Calculated properties

amorphous Ga-Zn mixed oxide with a molar Ga-to-Zn ratio of 1:5, O atom (neighbours Ga at 1.80 Å (which has 3 O), Zn at 2.06 Å (4 O), Zn at 2.11 Å (4 O), Zn at 2.16 Å (4 O); 2.41 Å from the defect) at an O vacancy (charge +2; the missing O was bonded to 2 Ga and 1 Zn; nearest metals Ga at 1.9 Å, Zn at 2.2 Å, Zn at 3.3 Å, Zn at 3.5 Å and Zn at 3.5 Å)
functional: LAK ΔSCF on r²SCAN geometries
remark: not checked against measurements; a learned potential made the glass; includes a lasting rearrangement of the glass; without the cell's charged background, about 0.2 eV higher per unit of positive charge
O 1s binding energy relative to the average for oxygen in the defect-free film: 0.59 eV